DFT results

Task: estimate the r²SCAN result for Pd12Sn3Bi (P4/mmm).
Answer: ε_2 at 0.5 eV excluding the intraband (Drude) term 29, ε_2 at 0.75 eV excluding the intraband (Drude) term 34, ε_2 at 1 eV excluding the intraband (Drude) term 46, ε_2 at 1.25 eV excluding the intraband (Drude) term 57, ε_2 at 1.5 eV excluding the intraband (Drude) term 50 and ε_2 at 2 eV excluding the intraband (Drude) term 32

Task: estimate the r²SCAN result for Ni3Pt (Imm2).
Answer: ε_2 at 0.5 eV excluding the intraband (Drude) term 122, ε_2 at 0.75 eV excluding the intraband (Drude) term 57, ε_2 at 1 eV excluding the intraband (Drude) term 39, ε_2 at 1.25 eV excluding the intraband (Drude) term 41, ε_2 at 1.5 eV excluding the intraband (Drude) term 38 and ε_2 at 2 eV excluding the intraband (Drude) term 23

Q: What does r²SCAN give for Tm3Ir (Pnma)?
A: The ε_2 at 3 eV excluding the intraband (Drude) term is 13 and the ε_2 at 5 eV excluding the intraband (Drude) term is 6.5.

Task: estimate the r²SCAN result for Zr3Cu4Zn4 (C2/m).
Answer: ε_2 at 0.5 eV excluding the intraband (Drude) term 84, ε_2 at 0.75 eV excluding the intraband (Drude) term 47, ε_2 at 1 eV excluding the intraband (Drude) term 34, ε_2 at 1.25 eV excluding the intraband (Drude) term 27, ε_2 at 1.5 eV excluding the intraband (Drude) term 22 and ε_2 at 2 eV excluding the intraband (Drude) term 16

Task: estimate the r²SCAN result for Sc2Ni2Bi (P4/mbm).
Answer: ε_2 at 0.5 eV excluding the intraband (Drude) term 30, ε_2 at 0.75 eV excluding the intraband (Drude) term 28, ε_2 at 1 eV excluding the intraband (Drude) term 34, ε_2 at 1.25 eV excluding the intraband (Drude) term 26, ε_2 at 1.5 eV excluding the intraband (Drude) term 28 and ε_2 at 2 eV excluding the intraband (Drude) term 23

Q: What does r²SCAN give for Sc2Cu6Al (P-3m1)?
A: The ε_2 at 0.5 eV excluding the intraband (Drude) term is 107, the ε_2 at 0.75 eV excluding the intraband (Drude) term is 70, the ε_2 at 1 eV excluding the intraband (Drude) term is 51, the ε_2 at 1.25 eV excluding the intraband (Drude) term is 37, the ε_2 at 1.5 eV excluding the intraband (Drude) term is 21 and the ε_2 at 2 eV excluding the intraband (Drude) term is 11.

Task: estimate the r²SCAN+rVV10 result for BaAsN (C2/m).
Answer: ε_2 at 0.5 eV excluding the intraband (Drude) term 16, ε_2 at 0.75 eV excluding the intraband (Drude) term 16, ε_2 at 1 eV excluding the intraband (Drude) term 8.1, ε_2 at 1.25 eV excluding the intraband (Drude) term 4.5, ε_2 at 1.5 eV excluding the intraband (Drude) term 4.2 and ε_2 at 2 eV excluding the intraband (Drude) term 6.0

Q: What does r²SCAN give for Nb3Pt4Al2 (C2/m)?
A: The ε_2 at 3 eV excluding the intraband (Drude) term is 17 and the ε_2 at 5 eV excluding the intraband (Drude) term is 11.

Task: estimate the r²SCAN result for Ag3TeSe (R32).
Answer: ε_2 at 0.5 eV excluding the intraband (Drude) term 45, ε_2 at 0.75 eV excluding the intraband (Drude) term 30, ε_2 at 1 eV excluding the intraband (Drude) term 23, ε_2 at 1.25 eV excluding the intraband (Drude) term 17, ε_2 at 1.5 eV excluding the intraband (Drude) term 8.0 and ε_2 at 2 eV excluding the intraband (Drude) term 3.6

Task: estimate the r²SCAN result for PtInTeO6 (P42nm).
Answer: ε_2 at 0.5 eV excluding the intraband (Drude) term 23, ε_2 at 0.75 eV excluding the intraband (Drude) term 3.4, ε_2 at 1 eV excluding the intraband (Drude) term 7.3, ε_2 at 1.25 eV excluding the intraband (Drude) term 6.5, ε_2 at 1.5 eV excluding the intraband (Drude) term 2.7 and ε_2 at 2 eV excluding the intraband (Drude) term 2.6

Q: What does r²SCAN give for Ti2CAs (P63/mmc)?
A: The ε_2 at 3 eV excluding the intraband (Drude) term is 17 and the ε_2 at 5 eV excluding the intraband (Drude) term is 12.

Q: What does r²SCAN give for pyrite-type PdN2 (Pa-3)?
A: The ε_2 at 0.5 eV excluding the intraband (Drude) term is 158, the ε_2 at 0.75 eV excluding the intraband (Drude) term is 102, the ε_2 at 1 eV excluding the intraband (Drude) term is 64, the ε_2 at 1.25 eV excluding the intraband (Drude) term is 34, the ε_2 at 1.5 eV excluding the intraband (Drude) term is 16 and the ε_2 at 2 eV excluding the intraband (Drude) term is 10.